First-principles data

Compound  System  Method  Remark  Result
Si(100)-(2×1) with 0.5 ML NH$_{2}$ and 0.5 ML H (one of each on every dimer, NH$_{2}$ all on one side of the row)  band of the Si-H stretch of SiH bonded to three Si (2 modes per cell) at the reacting site after the step N-H* + MoO2Cl2 → N-MoO2Cl* + HCl, 1.2 nm² surface cell  r2SCAN+rVV10  the product may have lower forms  harmonic band position averaged over modes with intensities as weights 2160 1/cm; Morse-estimated fundamental ν$_{01}$ 2081 1/cm; vibrational wavenumber in the harmonic approximation with hydrogen exchanged for deuterium 1554 1/cm
hydroxylated α-Al$_{2}$O$_{3}$(0001) (15.3 bridging OH/nm²)  band of the bend of OH bonded to two Al (one mode per cell) at the reacting site before the step O-MoF5* + H2O → O-MoF4(OH)* + HF (earlier: MoF6 binds at O-H and loses F as HF), 1.4 nm² surface cell  GGA-PBEsol  such values missed their lab check in r2SCAN+rVV10; less sure, as it couples to atoms that were held  harmonic vibrational frequency 867 1/cm